DFT results

Crystal  Case  Functional  Remark  Result
amorphous In-Ga-Zn-O (In:Ga:Zn = 2:3:1)  O atom (neighbours Ga at 1.81 Å (which has 4 O), Ga at 1.97 Å (6 O), In at 2.16 Å (6 O)), defect-free, melt-quenched sample 4, broadened by 1 eV, energy scale aligned to the experimental peak of ZnO  LAK with a full core hole on r2SCAN geometries  such values missed their lab check; a learned potential made the glass  rising-edge energy at 0.25 Mb in the O K-edge absorption spectrum 532.16 eV; center of mass of the O K-edge XAS spectrum between 528 and 548 eV 538.63 eV; O K-edge XAS peak position (1st of 2 peaks) 534.9 eV; energy of the 2nd of 2 peaks in the O K-edge XANES 538.6 eV
low-density amorphous structure of InGaZnO4 at 4.75 grams per cubic centimetre  O atom (of a hydroxyl; neighbours In at 2.13 Å (which has 5 O), In at 2.14 Å (6 O); H at 0.965 Å; 0.96 Å from the defect) at interstitial H (charge +1; as a hydroxyl; nearest metals In at 2.6 Å, In at 2.7 Å, Zn at 3.0 Å, Zn at 3.6 Å and Zn at 3.8 Å), broadening = 1 eV, energy calibrated to expt. ZnO peak  LAK with a full core hole on r2SCAN geometries  such values missed their lab check; a learned potential made the glass  rising-edge energy at 0.25 Mb in the O K-edge absorption spectrum 532.97 eV; center of mass of the O K-edge XAS spectrum between 528 and 548 eV 539.03 eV; O K-edge XAS peak position (1st of 2 peaks) 534.6 eV; energy of the 2nd of 2 peaks in the O K-edge XANES 541.9 eV
amorphous In-Ga-Zn oxide (In:Ga:Zn = 3:1:1)  O atom (of a hydroxyl; neighbours In at 2.18 Å (which has 6 O), In at 2.21 Å (6 O), In at 2.44 Å (6 O); H at 0.994 Å; 0.99 Å from the defect) at interstitial H (charge +1; as a hydroxyl; nearest metals Zn at 2.2 Å, In at 2.4 Å, In at 2.6 Å, Ga at 2.6 Å and In at 2.9 Å), 1 eV broadening, energy scale calibrated to ZnO's measured peak  r2SCAN with half a core hole  such values missed their lab check; a learned potential made the glass  rising-edge energy at 0.25 Mb in the O K-edge absorption spectrum 533.14 eV; center of mass of the O K-edge XAS spectrum between 528 and 548 eV 540.04 eV; O K-edge XAS peak position (1st of 3 peaks) 534.7 eV; energy of the 2nd of 3 peaks in the O K-edge XANES 539.5 eV; O K-edge XAS peak energy E_peak (3rd of 3) 545.8 eV
indium gallium oxide (amorphous, 2 In per 1 Ga)  O atom (neighbours In at 2.05 Å (which has 4 O), Ga at 2.16 Å (5 O), In at 2.19 Å (5 O), In at 2.53 Å (6 O)), defect-free, melt-quenched sample 6, broadened by 1 eV, energy scale aligned to the experimental peak of ZnO  r2SCAN with a full core hole  such values missed their lab check; a learned potential made the glass  rising-edge energy at 0.25 Mb in the O K-edge absorption spectrum 531.06 eV; center of mass of the O K-edge XAS spectrum between 528 and 548 eV 538.13 eV; O K-edge XAS peak position (1st of 3 peaks) 533.3 eV; energy of the 2nd of 3 peaks in the O K-edge XANES 536.8 eV; O K-edge XAS peak energy E_peak (3rd of 3) 540.7 eV
gallium zinc oxide (amorphous, 1 Ga per 1 Zn)  O atom (neighbours Ga at 1.86 Å (which has 4 O), Ga at 1.89 Å (4 O), Ga at 1.89 Å (4 O)), defect-free, melt-quenched sample 6, broadened by 1 eV, energy scale aligned to the experimental peak of ZnO  r2SCAN with half a core hole  such values missed their lab check; a learned potential made the glass  rising-edge energy at 0.25 Mb in the O K-edge absorption spectrum 533.22 eV; center of mass of the O K-edge XAS spectrum between 528 and 548 eV 539.41 eV; O K-edge XAS peak position (1st of 2 peaks) 535.6 eV; energy of the 2nd of 2 peaks in the O K-edge XANES 538.1 eV
indium zinc oxide (amorphous, 5 In per 1 Zn)  O atom (neighbours In at 2.01 Å (which has 5 O), In at 2.02 Å (5 O), In at 2.11 Å (6 O)), defect-free cell from quench 7, reconstructed into a lower-energy geometry, 1 eV spectral smearing, energy scale anchored to the experimental peak of ZnO  LAK with a full core hole on r2SCAN geometries  such values missed their lab check; a learned potential made the glass  rising-edge energy at 0.25 Mb in the O K-edge absorption spectrum 531.55 eV; center of mass of the O K-edge XAS spectrum between 528 and 548 eV 538.21 eV; O K-edge XAS peak position (1st of 4 peaks) 533.2 eV; energy of the 2nd of 4 peaks in the O K-edge XANES 534.9 eV; O K-edge XAS peak energy E_peak (3rd of 4) 539.2 eV; position of the 4th of 4 absorption peaks at the O K edge 546.8 eV
indium gallium oxide (amorphous, 1 In per 2 Ga)  O atom (neighbours Ga at 1.86 Å (which has 5 O), In at 2.01 Å (5 O), In at 2.21 Å (5 O)), defect-free, melt-quenched sample 2, broadened by 1 eV, energy scale aligned to the experimental peak of ZnO  r2SCAN with a full core hole  such values missed their lab check; a learned potential made the glass  rising-edge energy at 0.25 Mb in the O K-edge absorption spectrum 531.48 eV; center of mass of the O K-edge XAS spectrum between 528 and 548 eV 538.35 eV; O K-edge XAS peak position (1st of 4 peaks) 532.6 eV; energy of the 2nd of 4 peaks in the O K-edge XANES 534.6 eV; O K-edge XAS peak energy E_peak (3rd of 4) 537.8 eV; position of the 4th of 4 absorption peaks at the O K edge 540.3 eV
amorphous In-Ga-Zn-O (In:Ga:Zn = 2:1:1)  O atom (of a hydroxyl; neighbours Zn at 2.08 Å (which has 4 O), In at 2.17 Å (6 O), Zn at 2.21 Å (6 O); H at 0.972 Å; 0.97 Å from the defect) at interstitial H (charge +1; as a hydroxyl; nearest metals Zn at 2.5 Å, In at 2.6 Å, Zn at 2.7 Å, Ga at 2.9 Å and Zn at 2.9 Å), broadening = 1 eV, energy calibrated to expt. ZnO peak  LAK with a full core hole on r2SCAN geometries  such values missed their lab check; a learned potential made the glass; includes a lasting rearrangement of the glass  rising-edge energy at 0.25 Mb in the O K-edge absorption spectrum 533.61 eV; center of mass of the O K-edge XAS spectrum between 528 and 548 eV 538.92 eV; X-ray energy at which the O K-edge absorption has its only peak 535.8 eV